IrCo3Si8 (iridium cobalt silicide) (space group R-3m), at p = 7.5 GPa by GFN1-xTB (tight binding) => volume 13.8 Å³/atom
PtAgRhAl intermetallic (space group Pmmm) by AM05 => density of states within about 0.2 eV of the Fermi level 0.772 states/eV per atom, mean Fermi velocity 3.510 10⁵ m/s
O4 Si1 Ti1 (space group P-3m1) by MACE-MPA-0 (machine-learned potential) => lowest optical phonon at the zone centre (negative if imaginary) -188.4 cm⁻¹
SrZrO3 (strontium zirconium oxide) (space group R3m), in the SrTiO3 lattice by PET-MAD-S 1.6+D3(BJ) (machine-learned potential) (remark: without LO-TO splitting) => highest zone-center phonon 854 cm-1
ZrTaSi2 (zirconium tantalum silicide) (space group R-3m) by DFT (PBE) => lowest optical phonon at the zone centre (negative if imaginary) 136.5 cm⁻¹
S7 Se1 Sn2 Zr2 (space group P3m1) by HSE06@PBE => calculated smallest direct gap 2.072 eV
Hg1 S6 Te2 Zn7 (space group P3m1) by DFT (PBEsol) => formation energy -0.57 eV/atom
TiTa3NbC5 (titanium tantalum niobium carbide) (space group R3m), -3% strain along [0001], no Poisson relaxation by DFT (PBEsol) => calculated band gap 0.00 eV
T′-phase La2CuO4, uniaxial strain ε = +1.2% along [110] by DFT (PBEsol) => energy relative to the unstrained cell 1.454 meV/atom
Ba2CuS3 (barium copper sulfide) (space group P-6), at p = 6 GPa by DFT (PBEsol) => magnetic moment 0.00 μB/atom
WMo2ReS8 (tungsten molybdenum rhenium sulfide) (space group Pmm2), +3% strain along [100], no Poisson relaxation by GFN1-xTB (tight binding) (remark: doubtful: it relaxed to a cell whose proportions differ from the given one's by over 8%) => density of states within about 0.4 eV of the Fermi level 0.208 states/eV per atom, energy relative to the unstrained cell 6.459 meV/atom, uniaxial stress, positive in tension 3.974 GPa
Ba2NiGe3 (space group Fddd) by DFT (PBE) => lattice constant a 8.577 Å, lattice constant b 14.83 Å, lattice constant c 20.09 Å